| Formula | Symmetry | System | Functional | Remark | Activation energy for Zr-vacancy-mediated diffusion at equilibrium under Zr-rich conditions, referenced to the most stable site [eV] | Q (V_Zr mechanism, equilibrium, B-rich, from the most stable site) [eV] |
|---|---|---|---|---|---|---|
| ZrB2 | P6/mmm | dissolved Au, rich limits set by the pure elements or spontaneous vacancies, ignoring other compounds | optB86b-vdW on r2SCAN geometries | the same calculation in r2SCAN missed its lab check; may not be converged with the cell's size; this route is in doubt | 12.84 | 6.42 |